compound	symmetry	case	functional	calculated bandgap energy [eV]
Fe3GeSn	No. 166	-	r2SCAN meta-GGA	0.0
Br2KLi	No. 63	(010) face, 21.7 Å film	DFT (PBEsol)	4.1
Cu4MoPt5	No. 123	(110) face, 5.8 Å film	r2SCAN meta-GGA	0.0
AlCa2Cu3Sn4	No. 115	-	SG4	0.0